InGaZnO<sub>4</sub> (amorphous, quench rate = 3 K/ps), O atom (neighbours Zn at 2.13 Å (which has 4 O), In at 2.16 Å (5 O), In at 2.16 Å (4 O), In at 2.28 Å (5 O); 2.83 Å from the defect) at an O vacancy (charge +2; the missing O was bonded to 3 In; nearest metals In at 2.2 Å, In at 2.3 Å, In at 2.4 Å, Zn at 2.8 Å and Ga at 3.4 Å), 1 eV broadening, energy scale calibrated to ZnO's measured peak / LAK with a full core hole on r2SCAN geometries (remark: such values missed their lab check; a learned potential made the glass; includes a lasting rearrangement of the glass) / E<sub>onset</sub> (O K-edge, σ = 0.25 Mb) 531.60 eV / O K-edge absorption centroid position in the 528–548 eV window 537.95 eV / X-ray absorption peak energy E<sub>p</sub> (O K edge, 1st of 2 peaks) 532.9 eV / E<sub>peak</sub> (O K-edge XAS, 2nd of 2 peaks) 536.1 eV
Al/Ta co-doped tetragonal ZrO<sub>2</sub> (P42/nmc) with 6.25% Al and 6.25% Ta on the cation sites, clamped to the polar phase's (001) plane at +2% biaxial strain, in its own lowest orientation, one quasi-random Zr28Al2Ta2O64 cell / LDA (remark: the same calculation in r2SCAN+rVV10 missed its lab check; the tetragonal cell is distorted, and is tetragonal only on average) / energy relative to the monoclinic film 69.0 meV per formula unit
gaseous SeH(SMe), name: hydrido(methanethiolato)selenium / binary-encounter-Bethe (BEB) theory on G0W0 levels//ωB97X-D3(BJ) (remark: this method missed its lab check) / maximum of the total ionization cross section σ<sub>ion</sub>(E) for electron collisions 12.1 Å²
wurtzite AlN (P6<sub>3</sub>mc, No. 186), Mn atom occupying an Al lattice site (MnAl), charge -1, spin 5/2, about C3v symmetry, nucleus: Al with 4 N at 1.84 to 1.91 Å, 3.12 Å from the atom with the most spin, mean of 6 alike / DD-PBE0 on HSE06 geometries (remark: the isotropic part lacks core polarization) / isotropic component of the aluminum-27 hyperfine interaction 2.80 MHz / ²⁷Al anisotropic hyperfine constant b (A∥ = a + 2b) 0.60 MHz
SiO<sub>2</sub>(101) (α-cristobalite, 4.9 single silanols/nm²), band of the O-H stretch of weakly hydrogen-bonded OH bonded to Si (the lower in wavenumber of 2 such; one mode per cell) at the reacting site before the step O-HfCl3* + glycol → O-HfCl2(OCH2CH2OH)* + HCl (earlier: HfCl4 binds at O-H and loses Cl as HCl), 1.6 nm² cell / PBEsol (remark: not checked against measurements) / IR band intensity per simulation cell (electric field along the surface normal) 9.7 km/mol
4H-SiC(0001) that is otherwise covered with H, reaction SiF4(g) → SiF3* + F* (dissociative adsorption) at two neighbouring top atoms (bare Si and bare Si), 0.98 nm² cell / RPBE//r2SCAN+rVV10 (remark: not checked against measurements; its electronic state is in doubt) / reaction energy from separated reactants to product -2.11 eV
interface-adjacent O interstitial in the Al<sub>2</sub>SiO<sub>5</sub>/GaN(0001) heterostructure, 1.3 Å into the amorphous Al2SiO5 from interface 2, the N face, (000-1), of GaN against Al2SiO5, bonded to 2 Al + 1 Si at charge +2, bonded to 3 Al at charge -2 / HISS (remark: one site in one model; a metastable level in HSE06; includes a wider rearrangement of the stack; its depth differs with its charge; the same calculation in HSE06 missed its lab check) / (-1/-2) charge transition level above the VBM of GaN 0.98 eV
a-In-Ga-O (cation ratio In:Ga = 2:1), O atom (bonded to 2 In and 1 Ga; to 2 In and 2 Ga without the defect; 1.67 Å from the defect) at interstitial H (charge -1; as a hydroxyl; nearest metals Ga at 2.4 Å, In at 2.5 Å, In at 2.6 Å, In at 2.6 Å and In at 2.9 Å) / LAK on r2SCAN geometries (remark: such values missed their lab check; a learned potential made the glass; it may ionize in a larger cell; metals trap two of the electrons, and in HSE06 such forms are almost never as stable as charge +1) / ¹⁷O quadrupolar coupling constant C_Q 2.90 MHz
α-Al<sub>2</sub>O<sub>3</sub>, Zr atom occupying an Al lattice site (ZrAl), neutral, 1 unpaired electron, 1e20 defects/cm³, 300 K, relaxation-time approximation / r2SCAN + T-matrix and Boltzmann transport (remark: this method missed its lab check; leaves out scattering by the defect's spin or reorientation) / 50% accumulation frequency of the lattice thermal conductivity 4.3 THz / MFP below which phonons contribute 50% of the lattice thermal conductivity 38 nm
N on O's site near the interface of amorphous Al2O3 on amorphous InGaZnO4, 0.4 Å into the amorphous Al2O3 from interface 2, at a site bonded to 2 Al + 2 In, Fermi level at the VBM of amorphous InGaZnO4, against N2 molecules and O2 molecules / r2SCAN (remark: one site in one model; includes a wider rearrangement of the stack; not checked against measurements) / formation energy for a defect charge of +2 3.04 eV / formation energy for a defect charge of +1 4.17 eV
amorphous Ga-Zn oxide (Ga:Zn = 1:2), Ga atom (bonded to 4 O at 1.83 to 1.87 Å) (the 2nd highest in coupling of 3 such), defect-free, quenched sample 5 / r2SCAN with semicore states (remark: such values missed their lab check; a learned potential made the glass) / ⁷¹Ga QCC (C_Q) 12.3 MHz
amorphous Ga2O3, O atom (bonded to 3 Ga; 2.70 Å from the defect) at an O vacancy holding one H (charge +1; as H on metal; the missing O was bonded to 3 Ga; nearest metals Ga at 1.8 Å, Ga at 2.2 Å, Ga at 2.3 Å, Ga at 3.1 Å and Ga at 3.6 Å) / HSE06 on r2SCAN geometries (remark: such values missed their lab check; a learned potential made the glass) / ¹⁷O quadrupolar coupling constant C_Q 4.92 MHz